First-principles data

At the HSE06 level, the (1 0 0) surface of YMoO₃ (Pnma) (11.8 Å film) (remark: not the ground state) shows a largest spin moment on one atom of 1.906 μB.

At the r2SCAN+SOC level, Pb_W (12-fold site) in beta-W (1 in 32) (remark: doubtful: it includes the strain energy of another functional's geometry) shows a substitution energy of 3.33 eV.

According to r2SCAN, Ag8SbAs2 (C2/m) has a density of 8.699 g/cm³, a mean distance to the nearest neighbour of 2.671 Å, a lattice constant a of 8.156 Å, a lattice constant b of 11.46 Å, a lattice constant c of 4.659 Å and a β of the conventional cell of 96.11 °.

According to HSE06, neutral Vac_Te (next to 4 Sc) in CsSc₃Cu₂Te₆ (C2/m) (36-atom cell) (remark: doubtful: the moment doesn't fit the electron count, so bands are partly filled on this k-mesh) has a computed widest gap near the Fermi level of 0.472 eV, a computed gap between filled and empty levels of 0.000 eV, a net spin moment of the cell of 1.25 μB and a largest spin moment on one atom of 0.138 μB.